Calculated properties

When the Si_Hf-S_O associate in monoclinic hafnium(IV) oxide (charge -1, spin 1/2, on the O site with 4 Hf at a mean 2.20 Å, about C1 symmetry, nucleus: Hf with 6 O at 2.03 to 2.21 Å and 1 S at 2.50 Å, 4.33 Å from the atom with the most spin) is calculated with PBEsol on HSE06 geometries (remark: this charge is never the stable one), the net spin within the atom's Voronoi cell is 0.059 electrons.